Simulation summary

r2SCAN+rVV10 predicts that Ag2HgSCl2 in Cmc21 has a V_zz at the Hg nucleus of -61.2 ×10²¹ V/m², an EFG asymmetry parameter η at the Hg site of 0.18, an absolute value of eQV_zz/h at the mercury nucleus of 573 MHz and a highest NQR transition frequency for Hg of 288 MHz. DFT-r2SCAN predicts that AuCuTa in P6̄m2, No. 187 has a V_zz at the Au nucleus of 13.9 ×10²¹ V/m², an EFG asymmetry parameter η at the Au site of 0.00, an absolute value of eQV_zz/h at the gold nucleus of 184 MHz and a highest NQR transition frequency for Au of 92.1 MHz.